Calculated properties

| crystal | case | method | formation energy with the Fermi level at midgap [eV] |
|---|---|---|---|
| anhydrite (CaSO₄) | Cl replacing O, 8g site at (0.17, 0.51, 0.25), under growth conditions most favorable to the defect | r2SCAN with HSE06 band edges | 2.72 |